* BaReO3 [#194], (11-22) facet: r2SCAN ionization potential (IP) 3.52 eV
* Heusler Pd2MnSn, (110) facet: r2SCAN (remark: on (110), S next to Mn, H to Pd, at a higher saddle than the lowest, with the bond at 1.75 Å) H2S dissociation TS energy (r2SCAN) -0.19 eV
* MnV2Se3 [P63/mmc]: HSE06 calculated smallest direct gap 2.44 eV, calculated band gap with SOC 2.43 eV
* W2Co3Ge [#194], (11-23) facet, spin polarization neglected: PBEsol surface formation energy 3.03 J/m2
* Sr2MnCu2N [#65]: r2SCAN largest local moment 3.09 Bohr magnetons, saturation magnetization 0.00 T, Fermi-level spin polarization magnitude 0.00 %, energy change from FM to the most stable non-FM ordering -137 meV per magnetic atom
* hexagonal Dy2O3, (0001) facet: r2SCAN surface formation energy 0.99 J/m2
* RuIn3 [#136]: r2SCAN V/N 22.5 A^3/atom
* Ti2GaGeSbTe [P-4m2]: r2SCAN calculated density 7.01 g/cm³, cohesive energy (E_coh) 3.98 eV/atom, density of states at the Fermi level 0.506 per eV per atom
* Ti3TaOs5Ge [P21/m], (10-1) surface: r2SCAN vacuum work function 3.96 eV
* CdSn3Se7 [#148]: r2SCAN+rVV10 magnetic moment per atom 0.00 Bohr magnetons per atom
* Li15CrO8 [#8]: r2SCAN E_form -1.73 eV/atom
* In4Ga2O9 [C2/c]: HSE06 magnetic moment per atom 0.00 Bohr magnetons per atom
* TlAgMg3Te5 [#1], neutral Ag-site vacancy, under silver-rich conditions: r2SCAN+rVV10 defect formation enthalpy ΔHf 1.13 eV
* AgAuSe [C2/m], (100) surface: r2SCAN ionization potential (IP) 5.24 eV
* NaAgAl2(CO3)2(OH)4 [C2/m]: r2SCAN+rVV10 shear modulus μ 24 GPa, Young modulus 65 GPa
* ZrNbSi2SbSe [#129]: r2SCAN calculated density 6.61 g/cm³, energy above the convex hull of competing phases 12 meV atom⁻¹, cohesive energy (E_coh) 5.24 eV/atom, density of states at the Fermi level 0.16 per eV per atom
* BaSrSn [Pnma]: the study of doping limits (r2SCAN+rVV10, against HSE06's band edges) p-type pinning energy relative to the VBM -0.52 eV, n-type pinning energy below the CBM -0.91 eV
* Cu5S3 [#194]: PBEsol calculated density 5.36 g/cm³, energy above the convex hull of competing phases 69 meV atom⁻¹, density of states at the Fermi level 0.29 per eV per atom
* In4Al4SbAs7 [P2221]: r2SCAN+rVV10 compression modulus 66 GPa
* Cs2ZrSnTe4 [#13]: r2SCAN+rVV10 magnetic moment per atom 0.00 Bohr magnetons per atom
* BaAu3Ga4 [#123], (201) facet: r2SCAN vacuum work function 3.61 eV
* BaAl2Te4 [#10], (10-1) facet: r2SCAN+rVV10 surface formation energy 0.50 J/m2
* Co5Ga3 [#65]: r2SCAN compression modulus 191 GPa
* TlInO2 [R-3m]: r2SCAN V/N 15.5 A^3/atom
* Li4Bi3SbSe8 [#156]: DD-r2SCANH with spin-orbit coupling calculated band gap 1.26 eV
* LuSI [#59], P at the S position: r2SCAN+rVV10, against HSE06's band edges (remark: relaxed again to a c axis 11% shorter than its try's) donor ionisation energy (EC − ED) 2.86 eV, acceptor level position above Ev 1.10 eV, depth of the defect's deepest level from the nearer band edge 1.10 eV, acceptor PL peak energy 1.78 eV, classical capture barrier 1.48 eV
* BaSrCaH4Cl2 [#107]: r2SCAN calculated density 3.33 g/cm³, energy above the convex hull of competing phases 36 meV atom⁻¹, cohesive energy (E_coh) 3.40 eV/atom
* Bi8Ge6O23(O2) [#1]: HSEsol calculated band gap 4.61 eV
* Li8ZnBe7O12 [#1]: HSE06 calculated band gap 6.62 eV
* Ni5RuPt5Cu [#47], H interstitial: r2SCAN H binding energy (one added atom) -0.19 eV, volume change on inserting one H atom 1.4 Å3, net cell magnetic moment change ΔM for one added H atom -1.24 Bohr magnetons, net magnetic moment reduction caused by one added H atom 1.24 Bohr magnetons
* FeHf29N40 [#12]: r2SCAN largest local moment 3.21 Bohr magnetons, saturation magnetization 0.00 T, energy change from FM to the most stable non-FM ordering -2 meV per magnetic atom
* CuVMoS4 [#14]: r2SCAN E_form -0.89 eV/atom